Computed values

formula	symmetry	case	functional	remark	result
CdMgBr2I2	Pmm2	Te substituting for Br (next to 2 Cd), 25% Te	DFT (LDA)	-	net magnetic moment of the simulation cell (spin only) 1 Bohr magnetons; largest single-site spin moment (m_max) 0.336 Bohr magnetons
Al4Se3S	P3m1, No. 156	Zn-on-Al substitution (site 1 of 4), 1-in-16 replacement	PBE+D3(BJ)	doubtful: the moment doesn't fit the electron count, so bands are partly filled on this k-mesh	net magnetic moment of the simulation cell (spin only) 0.561 Bohr magnetons; largest single-site spin moment (m_max) 0.049 Bohr magnetons
ScAlN2	P3m1, No. 156	Si-on-N substitution (next to 3 Al and 1 Sc), 1-in-18 replacement	DFT-PBEsol	-	net magnetic moment of the simulation cell (spin only) 1 Bohr magnetons; largest single-site spin moment (m_max) 0.201 Bohr magnetons
VCr2AlO6	R3, No. 146	Ga-on-Al substitution, 1-in-4 replacement	DFT-r2SCAN	not the ground state	net magnetic moment of the simulation cell (spin only) 32 Bohr magnetons; largest single-site spin moment (m_max) 2.457 Bohr magnetons
SnTiS4	P-3m1, No. 164	vanadium-on-Ti substitution, 1-in-4 replacement	r²SCAN+D3(BJ)	doubtful	net magnetic moment of the simulation cell (spin only) 1.001 Bohr magnetons
LiAgO	P-42m, No. 111	Pd-on-Li substitution, 1-in-8 replacement	DFT-HSE06	doubtful	net magnetic moment of the simulation cell (spin only) 0.000 Bohr magnetons; largest single-site spin moment (m_max) 0.000 Bohr magnetons
GeSi2N4	Pm	neutral Si vacancy (site 1 of 4), 28-atom cell	DFT-PBE	doubtful	net magnetic moment of the simulation cell (spin only) 3.982 Bohr magnetons; largest single-site spin moment (m_max) 0.626 Bohr magnetons
sodium sulphide	Pnma, No. 62	neutral Na vacancy defect (4-fold site), calculated in a cell of 24 atoms	PBE+D3	-	net magnetic moment of the simulation cell (spin only) 0.949 Bohr magnetons; largest single-site spin moment (m_max) 0.199 Bohr magnetons
Tl2Ga2SSe3	P3m1, No. 156	P-on-Se substitution (site 2 of 3), 16.7% P-doped	PBE+D3(BJ)	doubtful	net magnetic moment of the simulation cell (spin only) 0.224 Bohr magnetons; largest single-site spin moment (m_max) 0.055 Bohr magnetons
8H-SiC	P63mc	N substituting for C (site 1 of 4), 12.5% N	DFT-PBE	doubtful	net magnetic moment of the simulation cell (spin only) 0.340 Bohr magnetons; largest single-site spin moment (m_max) 0.055 Bohr magnetons
molybdenite (molybdenum disulphide)	P63/mmc, No. 194	neutral Mo vacancy defect, calculated in a cell of 24 atoms	DFT-HSE06	doubtful: the moment doesn't fit the electron count, so bands are partly filled on this k-mesh	net magnetic moment of the simulation cell (spin only) 1.5 Bohr magnetons; largest single-site spin moment (m_max) 0.181 Bohr magnetons
half-Heusler ZrCoSb	F-43m, No. 216	neutral Sb-on-Co antisite, calculated in a cell of 24 atoms	DFT-PBEsol	doubtful: the moment doesn't fit the electron count, so bands are partly filled on this k-mesh	net magnetic moment of the simulation cell (spin only) 0.668 Bohr magnetons; largest single-site spin moment (m_max) 0.055 Bohr magnetons
In3Ga2AlAs6	Cm, No. 8	neutral Ga vacancy defect (site 2 of 2), calculated in a cell of 36 atoms	DFT-PBE	doubtful	net magnetic moment of the simulation cell (spin only) 0.132 Bohr magnetons; largest single-site spin moment (m_max) 0.013 Bohr magnetons
Cd3SSeTe	P3m1, No. 156	Bi-on-Te substitution, 1 in every 4, with -1.5% equibiaxial strain parallel to (0001) in the ordered crystal's frame	DFT-HSE06	doubtful	net magnetic moment of the simulation cell (spin only) 0.013 Bohr magnetons; largest single-site spin moment (m_max) 0.003 Bohr magnetons
GeSiO4	I-4, No. 82	Sb-on-Si substitution, 1-in-5 replacement	rSCAN	-	net magnetic moment of the simulation cell (spin only) 1 Bohr magnetons; largest single-site spin moment (m_max) 0.189 Bohr magnetons
proustite silver thioarsenite	-	Si-on-As substitution, 1-in-4 replacement	DFT-PBEsol	-	net magnetic moment of the simulation cell (spin only) 0.908 Bohr magnetons; largest single-site spin moment (m_max) 0.112 Bohr magnetons
GaAlAs2	P3m1, No. 156	Pb-on-Al substitution (site 3 of 3), 1-in-12 replacement	rSCAN	doubtful: the moment doesn't fit the electron count, so bands are partly filled on this k-mesh	net magnetic moment of the simulation cell (spin only) 0.653 Bohr magnetons; largest single-site spin moment (m_max) 0.071 Bohr magnetons
Sc2Ge2Te5	P-3m1, No. 164	Br-on-Te substitution (next to 6 Ge), 1-in-20 replacement	DFT (LDA)	doubtful	net magnetic moment of the simulation cell (spin only) 0.000 Bohr magnetons; largest single-site spin moment (m_max) 0.000 Bohr magnetons
potassium tetrachloroplatinate(II)	P4/mmm, No. 123	neutral Cl vacancy defect, calculated in a cell of 28 atoms	BLYP	-	net magnetic moment of the simulation cell (spin only) 1 Bohr magnetons; largest single-site spin moment (m_max) 0.676 Bohr magnetons
TiSiC2	R3m, No. 160	N-on-C substitution (next to 1 Si and 3 Ti), 6.25% N-doped	revTPSS	doubtful	net magnetic moment of the simulation cell (spin only) 0.261 Bohr magnetons; largest single-site spin moment (m_max) 0.034 Bohr magnetons
BaTiO3	Pm	neutral Ti-on-Ba antisite, 30-atom cell	RPBE	doubtful: the moment doesn't fit the electron count, so bands are partly filled on this k-mesh	net magnetic moment of the simulation cell (spin only) 1.338 Bohr magnetons; largest single-site spin moment (m_max) 0.885 Bohr magnetons
Mg3ZnO4	Pm-3m, No. 221	neutral H at an interstitial site, calculated in a cell of 32 atoms	DFT (LDA)	doubtful	net magnetic moment of the simulation cell (spin only) 0.402 Bohr magnetons; largest single-site spin moment (m_max) 0.084 Bohr magnetons
CrO3	Ama2	Nb substituting for Cr, 1 in 8	PBE+D3(BJ)	-	net magnetic moment of the simulation cell (spin only) 1 Bohr magnetons; largest single-site spin moment (m_max) 0.539 Bohr magnetons
GaAl2B3N6	P3m1, No. 156	Si-on-B substitution (site 2 of 3), 1-in-12 replacement	DFT-PBEsol	doubtful: the moment doesn't fit the electron count, so bands are partly filled on this k-mesh	net magnetic moment of the simulation cell (spin only) 0.520 Bohr magnetons; largest single-site spin moment (m_max) 0.060 Bohr magnetons
Be3MgO4	I-42m	Ga substituting for Mg, 1 in 8	DFT-r2SCAN	-	net magnetic moment of the simulation cell (spin only) 1 Bohr magnetons; largest single-site spin moment (m_max) 0.136 Bohr magnetons
Hf3S4Se2	P-3m1, No. 164	P-on-Se substitution, 1-in-8 replacement	PBE+D3(BJ)	doubtful	net magnetic moment of the simulation cell (spin only) 0.330 Bohr magnetons; largest single-site spin moment (m_max) 0.051 Bohr magnetons
germanium-I	-	neutral Ge self-interstitial, calculated in a cell of 32 atoms	DFT-PBEsol	doubtful	net magnetic moment of the simulation cell (spin only) 0.208 Bohr magnetons; largest single-site spin moment (m_max) 0.022 Bohr magnetons
Mo2SeTe3	P3m1, No. 156	Fe-on-Mo substitution (next to 6 Te), biaxial ε∥ = -2.25% on (0001), doping level 1/8	DFT (LDA)	doubtful	net magnetic moment of the simulation cell (spin only) 2 Bohr magnetons
InGa3S4	P3m1, No. 156	Zn-on-Ga substitution (site 1 of 3), 1-in-12 replacement	PBE+D3(BJ)	doubtful: the moment doesn't fit the electron count, so bands are partly filled on this k-mesh	net magnetic moment of the simulation cell (spin only) 0.562 Bohr magnetons; largest single-site spin moment (m_max) 0.052 Bohr magnetons
Cd5S3Se2	R3m, No. 160	neutral Cd vacancy defect (site 2 of 5), calculated in a cell of 30 atoms	DFT (LDA)	doubtful: the moment doesn't fit the electron count, so bands are partly filled on this k-mesh	net magnetic moment of the simulation cell (spin only) 0.623 Bohr magnetons; largest single-site spin moment (m_max) 0.068 Bohr magnetons
SnSiO4	Cmmm, No. 65	neutral Sn vacancy defect, 24-atom simulation cell, +1.5% equibiaxial strain parallel to (001), a {001} plane of the underlying tetragonal lattice	DFT (LDA)	doubtful	net magnetic moment of the simulation cell (spin only) 0.000 Bohr magnetons
alpha-platinum(IV) oxide	P-3m1, No. 164	Br-on-O substitution, 1-in-18 replacement	TPSS	doubtful: the moment doesn't fit the electron count, so bands are partly filled on this k-mesh	net magnetic moment of the simulation cell (spin only) 0.852 Bohr magnetons; largest single-site spin moment (m_max) 0.133 Bohr magnetons